First-principles data

According to DFT-r2SCAN, Sn replacing Al (Sn_Al) in Pt3Al in #221 (1 in 8) has a density of states within about 0.4 eV of the Fermi level of 0.560 states/eV per atom.
At the DFT (LDA) level, W replacing Zr (W_Zr) in Zr2VFe3 in #166 (1 in 8) shows a density of states within about 0.4 eV of the Fermi level of 1.264 states/eV per atom, a spin polarisation near the Fermi level of -12.59 %, a net spin moment of the cell of 11.54 μB and a largest spin moment on one atom of 1.247 μB.
According to DFT-HSE06, a neutral Ni vacancy (6-fold site) in Ni2AgAl3 in P3m1 (24-atom cell) has a density of states within about 0.4 eV of the Fermi level of 0.348 states/eV per atom.
According to DFT-PBEsol, Zr replacing W (Zr_W) (site 2 of 2) in HfW3C4 in #2 (1 in 12) (remark: doubtful: the cells may differ in a second way, such as a distortion that only some of them made, so their differences needn't come from the stated change) has a density of states within about 0.4 eV of the Fermi level of 0.310 states/eV per atom.
At the DFT-r2SCAN level, Mo5Cr3N8 in #25 shows a density of states within about 0.4 eV of the Fermi level of 0.537 states/eV per atom.
According to DFT-PBEsol, WTiO4 in P21212 has a density of states within about 0.4 eV of the Fermi level of 0.574 states/eV per atom.
According to DFT-PBEsol, Nb replacing Zr (Nb_Zr) (next to 1 Al, 12 Ni and 3 Zr) in Zr3Ni8Al in #8 (1 in 9) has a density of states within about 0.4 eV of the Fermi level of 0.833 states/eV per atom.
According to DFT-r2SCAN, As substituting for Se (site 2 of 3) in PdNb2Se6 in C2/m (1 in 30) has a density of states within about 0.4 eV of the Fermi level of 0.219 states/eV per atom.
At the DFT-r2SCAN level, C replacing Ge (C_Ge) (next to 2 Ge and 2 Sn) in Sn5Ge5Si2 in #6 (1 in 10) shows a density of states within about 0.4 eV of the Fermi level of 0.112 states/eV per atom.
According to DFT-PBEsol, Sc2NiAl8 in P4/mmm has a density of states within about 0.4 eV of the Fermi level of 0.330 states/eV per atom.
According to DFT-PBEsol, a neutral Y vacancy in Y2Co17 in R-3m (38-atom cell) has a density of states within about 0.4 eV of the Fermi level of 1.137 states/eV per atom, a spin polarisation near the Fermi level of -64.41 %, a net spin moment of the cell of 52.47 μB and a largest spin moment on one atom of 1.784 μB.
At the DFT-PBEsol level, TiMo2RuN4 in #164 shows a density of states within about 0.4 eV of the Fermi level of 0.609 states/eV per atom.
At the r²SCAN+rVV10 level, Cu replacing Rh (Cu_Rh) in MgZrRh in #62 (1 in 8) shows a density of states within about 0.4 eV of the Fermi level of 0.578 states/eV per atom.
At the DFT-HSE06 level, In substituting for Ag in Pt2AuAg3 in P-3m1 (1 in 18) shows a density of states within about 0.4 eV of the Fermi level of 0.322 states/eV per atom.
According to mBEEF, Al replacing In (Al_In) in In3Se4 in #215 (16.7% Al) has a density of states within about 0.4 eV of the Fermi level of 0.277 states/eV per atom.
At the r²SCAN+D3(BJ) level, S replacing O (S_O) in anti-ThCr2Si2-type La2BiO2 (1 in 10) shows a density of states within about 0.4 eV of the Fermi level of 0.176 states/eV per atom.
At the r²SCAN+SOC level, a neutral Ge-on-Al antisite defect (Ge_Al) in Ca2Zn4AlGe3 in #115 (40-atom cell) shows a density of states within about 0.4 eV of the Fermi level of 0.170 states/eV per atom.
According to DFT-PBEsol, Sr4As3PF4 in #8 (remark: doubtful: it relaxed to a cell whose proportions differ from the given one's by over 8%) has a density of states within about 0.4 eV of the Fermi level of 0.160 states/eV per atom and an energy of mixing from SrAsF and SrPF in the Cmcm structure of 4.309 meV/atom.
At the r²SCAN+D3(BJ) level, N replacing S (N_S) in 1T-NbS2 in #164 (1 in 18) shows a density of states within about 0.4 eV of the Fermi level of 0.422 states/eV per atom.
According to WC, Au2Ag2Ga in C2/c has a density of states within about 0.4 eV of the Fermi level of 0.297 states/eV per atom.
At the DFT-PBEsol level, Br substituting for Se (site 2 of 2) in La8GeSe4S3 in R-3m (25% Br) shows a density of states within about 0.4 eV of the Fermi level of 0.513 states/eV per atom.
According to DFT-HSE06, Ti6CO2 in Pnnm has a density of states within about 0.4 eV of the Fermi level of 0.476 states/eV per atom.
According to DFT-r2SCAN, K replacing Ba (K_Ba) in BaPtBi3 in #1 (1 in 6) has a density of states within about 0.4 eV of the Fermi level of 0.471 states/eV per atom.
According to TM, B replacing C (B_C) in Sc5C in #166 (1 in 4) has a density of states within about 0.4 eV of the Fermi level of 1.388 states/eV per atom.